Computed values

(10-10)-oriented C14 Ir2Mg surface, 8.9 Å film; r2SCAN+SOC (remark: doubtful: it includes the strain energy of another functional's geometry); surface energy: 1.96 J/m2
PtSn2 in P21/c, (010) surface, 6.6 Å film; r2SCAN+SOC (remark: doubtful: it includes the strain energy of another functional's geometry); surface energy: 0.82 J/m2
(11-20)-oriented GaCu2Ni3 surface in P-3m1, 7.9 Å film; PET-OMat-S (machine-learned potential); surface energy: 1.69 J/m2
(100)-oriented AuCoBaP surface in P4/nmm, 5.7 Å film; SevenNet-l3i5 (machine-learned potential); surface energy: 0.50 J/m2
Cs2CaCl2I2 in I4/mmm, (100) surface, 8.1 Å film; PET-OMat-S (machine-learned potential); surface energy: 0.16 J/m2
CoAu3Cu2Sn6 in C2/m, (100) surface, 6.5 Å film; PBEsol; surface energy: 0.98 J/m2
BaIrPtGa2 in P4/nmm, (100) surface, 6.6 Å film; optB88-vdW (remark: doubtful: it includes the strain energy of another functional's geometry); surface energy: 1.17 J/m2
(100)-oriented AlPt2CaGe surface in P4/nmm, 4.1 Å film; PBEsol; surface energy: 1.14 J/m2
(11-20)-oriented WPtSrO6 surface in P312, 10.5 Å film; PET-OMAD-S (machine-learned potential); surface energy: 1.01 J/m2
PuIr2Si2 in P4/nmm, (100) surface, 6.1 Å film; r²SCAN (remark: not the ground state); surface energy: 1.74 J/m2
(100)-oriented PtCo2Si2 surface in P4/mbm, 6.6 Å film; r²SCAN; surface energy: 1.86 J/m2
BeCd2ZnS4 in R3m, (11-20) surface, 9.6 Å film; HSE06; surface energy: 0.23 J/m2
(010)-oriented Ga5InMg6 surface in C2/m, 6.4 Å film; HSE06 (remark: doubtful: it includes the strain energy of another functional's geometry); surface energy: 0.74 J/m2
(11-20)-oriented AuBa2P surface in R-3m, 9.3 Å film; r²SCAN; surface energy: 0.61 J/m2
ZnSiO3 in Pnc2, (010) surface, 14.4 Å film; SevenNet-l3i5+D3(BJ) (machine-learned potential); surface energy: 1.06 J/m2
(11-20)-oriented Zn2RhBa surface in R3m, 8.7 Å film; SG4 (remark: doubtful: it includes the strain energy of another functional's geometry); surface energy: 0.89 J/m2
(100)-oriented ordered Cd0.5Zn0.5S surface in Pmn2_1, 7.9 Å film; r²SCAN; surface energy: 0.41 J/m2
(110)-oriented Cu2ScMg surface in Fm-3m, 8.9 Å film; HSE06 (remark: doubtful: it includes the strain energy of another functional's geometry); surface energy: 1.25 J/m2
(100)-oriented NbTbBa2O6 surface in I4/m, 5.9 Å film; HISS (remark: doubtful: it includes the strain energy of another functional's geometry); surface energy: 1.00 J/m2
(010)-oriented AlAg5 surface in Cmmm, 18.1 Å film; HISS (remark: doubtful: it includes the strain energy of another functional's geometry); surface energy: 0.93 J/m2
(100)-oriented PtCa2O4 surface in Pbam, 14.3 Å film; HISS+SOC (remark: doubtful: it includes the strain energy of another functional's geometry); surface energy: 2.09 J/m2
(0001)-oriented InAg4 surface in R-3m, 11.7 Å film; PBEsol; surface energy: 1.08 J/m2
(110)-oriented Rh3Ir surface in Pmmm, 10.9 Å film; SevenNet-0 (machine-learned potential); surface energy: 1.70 J/m2
(10-10)-oriented Ag3LaSb2 surface in P-3m1, 12.0 Å film; HSE06 (remark: doubtful: it includes the strain energy of another functional's geometry); surface energy: 0.76 J/m2
(010)-oriented Al2Ga3P4Sb surface in Imm2, 5.9 Å film; PET-OMat-S (machine-learned potential); surface energy: 0.72 J/m2
(110)-oriented PdRh5 surface in P4/mmm, 7.6 Å film; optPBE-vdW (remark: doubtful: it includes the strain energy of another functional's geometry); surface energy: 2.34 J/m2
(101)-oriented AgAuZr4 surface in P4/mmm, 12.5 Å film; MS-B86bl (remark: doubtful: it includes the strain energy of another functional's geometry); surface energy: 1.81 J/m2
(001)-oriented NP-SnPdLa surface, 7.9 Å film; PBEsol; surface energy: 1.29 J/m2
(010)-oriented AlGaSc2N4 surface in C2/m, 4.6 Å film; r²SCAN; surface energy: 2.83 J/m2
(010)-oriented Pd3Co3Fe surface in Imm2, 7.1 Å film; PBEsol; surface energy: 2.34 J/m2
(11-20)-oriented Ga4CoRu2Sc surface in R-3m, 6.4 Å film; HSE06 (remark: doubtful: it includes the strain energy of another functional's geometry); surface energy: 1.59 J/m2
(101)-oriented Tl2SeBr6 surface in I4/m, 17.7 Å film; PBEsol; surface energy: 0.06 J/m2